compound & space group & system & method & theoretical E$_{gap}$ [eV] \\
\hline
silver(I) bromide & - & (110)-cut slab, thickness ≈ 14 Å, Na substituted for the outermost Ag & HSEsol & 2.50 \\
LaAu2Ge2 & Fmmm & - & DFT (PBEsol) & 0.00 \\